When Cd2PbSe2S2 in Fmm2 is calculated with HSE06, the calculated minimum direct energy gap is 1.351 eV. We ran rVV10 on ordered InSe0.75S0.25 in R3m ([11-20] axis strained uniaxially by -0.5%) (remark: doubtful: the gap is so narrow that the bands may be crossed or inverted) and found that its calculated minimum direct energy gap is 0.192 eV. When CuGaS2 in I-42d (cell parameters taken from CuInS2) is calculated with PBEsol, the calculated minimum direct energy gap is 0.218 eV. Experiment gives unstrained CuGaS2 (chalcopyrite, I-42d) a band gap of 2.4 eV (direct). We ran LDA on GeSiN2O in Cm and found that its calculated minimum direct energy gap is 3.907 eV. When CdZn2STe2 in I-4m2 (+3% uniaxial strain along [001]) is calculated with r2SCAN, the calculated minimum direct energy gap is 1.161 eV. We ran HSE06+D3 on VAsO5 in P4/nmm (cell parameters taken from VPO5) and found that its calculated minimum direct energy gap is 4.036 eV. When YIn4N5 in I-4m2 is calculated with LDA, the calculated minimum direct energy gap is 0.395 eV. We ran DD-r2SCANH on ordered Cs1.5Li1.5As in R-3m and found that its calculated minimum direct energy gap is 2.703 eV. We ran r2SCAN on Tl2HfCl2Br4 in C2/m and found that its calculated minimum direct energy gap is 3.577 eV. When KHClI in Pm (at a pressure of 8 GPa) is calculated with DD-r2SCANH, the calculated minimum direct energy gap is 5.593 eV. When BiCuSeTe in R-3m is calculated with HSE06, the calculated minimum direct energy gap is 0.939 eV. We ran r2SCANh on NaBiHf2O6 in R3 and found that its calculated minimum direct energy gap is 4.434 eV. We ran GLLB-SC on ZrSnO4 in I-4m2 (+2.4% (001) biaxial strain, out-of-plane dimension fixed) and found that its calculated minimum direct energy gap is 5.729 eV. We ran DD-RSH-CAM on CdBe3S3Se in Pmm2 (ε = +3% along [100], all other strain components zero) and found that its calculated minimum direct energy gap is 4.071 eV. We ran GW (G0W0@r2SCAN) on HfZr2GeO8 in Cmm2 and found that its calculated minimum direct energy gap is 4.197 eV. When geikielite (MgTiO3) ([1-100] axis strained uniaxially by -2.4%) is calculated with DD-PBE0, the calculated minimum direct energy gap is 5.837 eV. In experiments on unstrained MgTiO3 (R-3), the band gap is 3.7 eV (298 K).